{"formula": "Cs2Sn2Cl3Br3", "sg": "Pmm2", "xc": "optB88-vdW", "effective mass of electrons [m_e]": 0.24}
{"formula": "Sn2OF5", "sg": "C2/m", "xc": "HSE06@PBE", "theoretical lowest direct bandgap [eV]": 3.569}
{"formula": "MgSiN2 (magnesium silicon nitride)", "sg": "P3m1", "case": "under 12 GPa", "xc": "PET-OMAD-S (machine-learned potential)", "mean atomic volume [Å3/atom]": 10.2}
{"formula": "cubic perovskite SrNbO3", "sg": "Pm-3m", "xc": "MACE-MPA-0 (machine-learned potential)", "ΔE_f [eV atom⁻¹]": -2.91}
{"formula": "BaYFe3O7", "sg": "Cmm2", "xc": "PBE+U", "length of lattice vector a [Å]": 11.28, "lattice constant b [Å]": 11.97, "c [Å]": 5.430}
{"formula": "FeRu", "sg": "Fd-3m", "xc": "PET-OMat-S (machine-learned potential)", "remark": "not the ground state", "mean atomic volume [Å3/atom]": 12.9}
{"formula": "ScCoSi", "sg": "Pnma", "case": "-0.75% axial strain in the [100] direction", "xc": "GGA-PBEsol", "mean atomic volume [Å3/atom]": 14.1}
{"formula": "ScGaN2", "sg": "P3m1", "case": "+1.8% shear strain between [11-20] and [0001]", "xc": "GGA-PBEsol", "effective mass of electrons [m_e]": 0.26}
{"formula": "SiSn", "sg": "P6_3mc", "xc": "GGA-PBE", "mean atomic volume [Å3/atom]": 28.2}
{"formula": "SnGeSi2O8", "sg": "Cmmm", "case": "(001) biaxial strain, ε_∥ = +1.6%, ε_⊥ = 0", "xc": "RPBE+D3", "hole eff. mass (directional harmonic avg.) [m_e]": 1.464}
{"formula": "Sn5Ge4Si", "sg": "Cm", "xc": "PET-OMat-S (machine-learned potential)", "ΔE_f [eV atom⁻¹]": 0.07}
{"formula": "Zr2Ga", "sg": "I4/mcm", "case": "at the lattice parameters of Zr2Ni", "xc": "MACE-MPA-0 (machine-learned potential)", "softest optical mode frequency at q = 0 (negative if unstable) [cm^-1]": 97.69}